First-principles data

Compound	Space group	Theory	Result
ZrTaHf6	Amm2	r²SCAN	cell volume per atom 21.9 Å³/atom
InKCl3	R3, rhombohedral	GW (G0W0@r2SCAN)	theoretical energy band gap 4.66 eV
Fe2Si	P-62m, hexagonal	DFT-LDA	net spin moment 1.29 μB per atom
TaLi2O3	Immm, orthorhombic	GGA-PBEsol	theoretical energy band gap 0.00 eV